Simulation summary

gaseous YCl3(SMe2)⁻, doublet, in loosely held pieces, anion of: trichloro(dimethyl sulfide)yttrium | ωB97X-D3(BJ) | minimum Y-Cl distance 2.511 angstrom | r(Y-S) 2.574 angstrom
gaseous YCl3(NHMe2)⁻, doublet, anion of: trichloro(dimethylamine)yttrium | ωB97X-D3(BJ) | shortest central atom–ligand distance d(Y–Cl) 2.526 angstrom | maximum Y–Cl distance (central atom to ligand) 2.555 angstrom | r(Y-N) 2.555 angstrom | Cl-Y-Cl bond angle (min.) 103 deg | max. bond angle Cl-Y-Cl 127 deg | Cl-Y-N bond angle (min.) 78 deg